With GGA-PBEsol, we obtain for monoclinic ordered AgTe₁.₅S₀.₅ (space group Cc, No. 9) a lowest optical phonon at the zone centre (negative if imaginary) of 21.70 cm⁻¹.